Simulation summary

Task: estimate the HSE06 + spin-orbit coupling result for conduction electrons in Al2Te5 (I4/m, no. 87).
Answer: Seebeck coefficient at 900 K and a carrier concentration of 1e+18 cm⁻³ -672 μV K⁻¹, Seebeck coefficient at 900 K and a carrier concentration of 1e+19 cm⁻³ -475 μV K⁻¹, Seebeck coefficient at 900 K and a carrier concentration of 1e+20 cm⁻³ -290 μV K⁻¹ and Seebeck coefficient at 900 K and a carrier concentration of 1e+21 cm⁻³ -136 μV K⁻¹